formula & system & functional & remark & binding energy of the complex for S$_{O}$[6+] + W$_{Hf}$[2+] → (S$_{O}$–W$_{Hf}$)[8+] (energy released on pairing) [eV] \\
\hline
baddeleyite-type HfO$_2$ & S incorporated on the O sublattice adjacent to W incorporated on the Hf sublattice & PBE0 & S_O–W_Hf(+8) may not be converged; the host may rearrange around S_O–W_Hf(+8); the host may rearrange around S_O(+6); S_O(+6) may not be converged; a level of S_O–W_Hf may be missing & -2.04 \\